* O-site N dopant in low-density a-InGaZnO4 (5.24 g/cc), O site, originally CN = 3 with r(O–Ga) = 1.81, 1.85 Å and r(O–Zn) = 2.01 Å, EC − EF = 0, w.r.t. ½N2 and ½O2: DFT-HSE06 (remark: a learned potential made the glass; not checked against measurements, and a related check on crystals missed; one site in one model; may include the glass's own relaxation) formation energy at charge +1 5.87 eV
* surface reaction CO2_ads → CO_ads + O_ads on single-crystal Mo(110): optB88-vdW//rev-vdW-DF2 (remark: not checked against measurements) surface reaction energy ΔE, each adsorbate in its own cell -1.51 eV